DFT results

[r2SCAN, against HSE06's band edges] tetragonal BeZn3O4 (I-42m, tetragonal), O-site N (N_O): defect's donor level, below the conduction-band bottom = 2.45 eV, defect's acceptor level, above the valence-band top = 2.02 eV, defect's deepest level, from the nearer band edge = 1.37 eV